Computed values

Ba on Hf's site next to C on O's site in monoclinic HfO2 in P21/c (charge +1, spin 1/2, on the O site with 3 Hf at a mean 2.08 Å, about C1 symmetry, nucleus: Ba with 8 O at 2.37 to 3.33 Å, part of the defect, 3.08 Å from the atom with the most spin) was studied in DFT-HSE06 (remark: this charge is never the stable one), where its quadrupole coupling eQVzz/h of ¹³⁷Ba equals 179 MHz, its field-gradient asymmetry η equals 0.61, its net spin on the atom (in its Voronoi cell) equals 0.009 electrons, its net p spin on the atom (in its PAW sphere) equals 0.003 electrons and its net d spin on the atom (in its PAW sphere) equals 0.004 electrons.